In6TeO12 in R-3, (21-34) surface, ending in O over In6TeO10, from the bulk band edges | HSE06 | EA 4.7 eV
(101)-oriented ordered Mg0.5Zn0.5O surface in I-42d, top layer a half layer of O, then Mg, O and Zn, from the bulk band edges | HSE06 | EA 3.2 eV
(230)-oriented Cu2HgSiSe4 surface in Pmn21, top layer a half layer of Cu4Hg2Si2Se6, then Se, from the bulk band edges | r²SCAN | EA 4.7 eV
(110)-oriented ordered Hg0.125Cd0.875Te surface in F-43m, top layer HgCd3Te4, then Cd4Te4, from the bulk band edges | r²SCAN+rVV10 | EA 4.6 eV
(111)-oriented LuWO4Cl surface in P-1, top layer LuO, then OCl, from the bulk band edges | HSE06 | EA 2.8 eV
CuPO3F in P-1, (011) surface, ending in F over O, from the bulk band edges | r²SCAN | EA 6.1 eV
(01-12)-oriented Sr3(BO3)2 surface in R-3c, top layer O, then Sr, from the bulk band edges | HSE06 | EA -0.2 eV
(001)-oriented BiAl(BO3)2 surface in C2, top layer a half layer of Bi, then O, from the bulk band edges | HSE06 | EA 0.7 eV
Pb6O4(BO3)(NO3) in Pmmn, (001) slab, top layer 2 O, then N, from the bulk band edges | HSE06 | EA 3.0 eV
(01-1)-oriented BaV2(P2O7)2 surface in P-1, top layer O (out of VO), then V (out of VO) and O, from the bulk band edges | HSE06 | EA 3.4 eV
MgZnSe2 in Pmn21, (122) surface, ending in MgZnSe2 over MgZnSe2, from the bulk band edges | r²SCAN+rVV10 | EA 3.7 eV
(100)-oriented tetragonal YOF surface, top layer a half layer of YOF, then YOF, from the bulk band edges | r²SCAN | EA 0.1 eV
galena (PbS) in Fm-3m, (111) surface, ending in half a plane of Pb over S, from the bulk band edges | r²SCAN+rVV10 | EA 3.3 eV [lab value: PbS (Fm-3m): electron affinity = 4.6 eV (300 K)]
(110)-oriented Be2GeSiAs4 surface in I-4, top layer BeGeAs2, then As, from the bulk band edges | r²SCAN | EA 4.4 eV
(10-1)-oriented Y2SiO5 surface in P21/c, top layer O, then 2 O, from the bulk band edges | r²SCAN | EA 1.4 eV
NaTmS2 (sodium thulium sulfide) in R-3m, (0001) slab, top layer a half layer of Na, then S, from the bulk band edges | HSE06 (remark: 4f levels left out) | EA 0.4 eV
(10-14)-oriented AgNi(SO4)2 surface in R-3, top layer O, then O and O, from the bulk band edges | r²SCAN | EA 7.6 eV
Rb3Er(PO4)2 in P-3m1, (10-10) surface, ending in Rb (out of RbPO) over O, PO (out of RbPO) and 2 O, from the bulk band edges | r²SCAN (remark: 4f levels left out) | EA -0.7 eV
CaHfSiO5 in C2/c, (110) surface, ending in O over CaSiO, O and O, from the bulk band edges | HSE06 | EA 1.2 eV
(101)-oriented Zn2SnGeAs4 surface in I-4, top layer a half layer of Zn, then As, from the bulk band edges | HSE06 | EA 4.3 eV
(10-10)-oriented Ba3Sr3As2P4 surface in P-62m, top layer Ba, then 2 P, from the bulk band edges | r²SCAN+rVV10 | EA 1.9 eV
ringwoodite (Mg2SiO4), (100) slab, top layer a half layer of Mg2O4, then Si, Mg2O4 and Si, from the bulk band edges | r²SCAN | EA 3.6 eV
(110)-oriented cubic Sc2O3 surface in Ia-3, top layer Sc, then 3 O, from the bulk band edges | r²SCAN | EA 1.3 eV
SrHo2S4 (strontium holmium sulfide) in Pnma, (001) slab, top layer S, then S and Sr, from the bulk band edges | r²SCAN (remark: 4f levels left out) | EA 3.8 eV